Simulation summary

fluorinated monoclinic HfO2(-111) surface with 18.3 F atoms per nm², one impact of a neutral 50 eV Ar atom, incident along the normal, on a line that passes 1.88 Å from F 1.8 Å above the top and 1.18 Å from F 1.2 Å above the top, slab at 0 K by r2SCAN molecular dynamics (remark: one trajectory, not a mean) → greatest depth of the Ar (below the host's highest atom, negative above it) 1.09 Å, closest approach of the projectile to any F atom 1.55 Å, closest approach of the projectile to any Hf atom 2.06 Å, closest approach of the projectile to any O atom 2.29 Å, greatest recoil energy of any of the slab's O atoms 4.56 eV, greatest recoil energy of any of the slab's Hf atoms 3.08 eV